{"compound": "orthorhombic oxygen", "space_group": "No. 63", "method": "r²SCAN+D3(BJ)", "remark": "doubtful", "lattice constant a [Å]": 7.502, "lattice constant b [Å]": 4.109, "mean distance to the nearest neighbour [Å]": 1.203}
{"compound": "cubic BiRhSe", "space_group": "No. 198", "method": "GW (G0W0 from r²SCAN)", "calculated band gap [eV]": 0.86}
{"compound": "orthorhombic ordered SnSe1.5S0.5", "space_group": "No. 42", "method": "vdW-DF-C09", "remark": "without LO-TO splitting", "highest zone-center phonon frequency [cm-1]": 326}
{"compound": "monoclinic AlAs4GaIn4P2", "space_group": "No. 8", "system": "-0.75% isotropic strain within the (001) plane", "method": "HSE", "volume [Å³/atom]": 25.4}
{"compound": "cubic CuGaMgPt", "space_group": "No. 216", "method": "optPBE-vdW", "bulk modulus [GPa]": 114}
{"compound": "Cu2NbAs2", "space_group": "P-3m1", "method": "GGA-PBEsol", "elastic constant C33 [GPa]": 178.0, "elastic constant C44 [GPa]": 52.92, "Poisson's ratio (Hill average)": 0.374, "longitudinal speed of sound in a polycrystal [km/s]": 4.945, "transverse speed of sound in a polycrystal [km/s]": 2.217, "elastic Debye temperature [K]": 296.3}
{"compound": "hexagonal CuNiV", "space_group": "No. 187", "system": "using the VPtNi cell parameters", "method": "HSE", "remark": "doubtful: the cells may be in different spin or electronic states, so their differences needn't come from the stated change", "lowest optical phonon at the zone centre (negative if imaginary) [cm⁻¹]": -228.7}
{"compound": "tetragonal Br2Cl2MgRb2", "space_group": "No. 139", "method": "HSE", "volume [Å³/atom]": 31.3}
{"compound": "orthorhombic AgAuBaSe2", "space_group": "No. 67", "method": "r²SCAN+SOC", "hole mass (harmonic mean over directions) [m_e]": 0.352}
{"compound": "monoclinic AgAlS3SeZn2", "space_group": "No. 8", "method": "GGA-PBEsol", "mean electronic relative permittivity": 6.506, "long-wavelength refractive index (mean over directions)": 2.551}
{"compound": "orthorhombic PdTiZn2", "space_group": "No. 44", "method": "N12", "volume [Å³/atom]": 14.4}
{"compound": "tetragonal Hf3Nb5Ru4", "space_group": "No. 139", "system": "+1% uniaxial deformation along [001]", "method": "vdW-DF", "density of states within about 0.4 eV of the Fermi level [states/eV per atom]": 0.822}
{"compound": "tetragonal La2O2PbSn", "space_group": "No. 99", "method": "MACE-MPA-0 (machine-learned potential)", "volume [Å³/atom]": 23.5}
{"compound": "tetragonal AsCuV", "space_group": "No. 129", "method": "N12", "density of states within about 0.4 eV of the Fermi level [states/eV per atom]": 0.568, "shear modulus (Hill average) [GPa]": 32.32, "Young's modulus (Hill average) [GPa]": 90.08, "elastic constant C11 [GPa]": 188.2, "elastic constant C12 [GPa]": 121.5, "elastic constant C13 [GPa]": 90.09}
{"compound": "rhombohedral C3In4", "space_group": "No. 166", "method": "HSE", "density of states within about 0.2 eV of the Fermi level [states/eV per atom]": 0.013}
{"compound": "trigonal AlAsIn2P2", "space_group": "No. 164", "method": "GGA-PBEsol", "density of states within about 0.2 eV of the Fermi level [states/eV per atom]": 0.437, "shear modulus (Hill average) [GPa]": 36.64, "Young's modulus (Hill average) [GPa]": 96.28, "elastic constant C11 [GPa]": 134.3, "elastic constant C12 [GPa]": 57.97, "elastic constant C13 [GPa]": 66.69}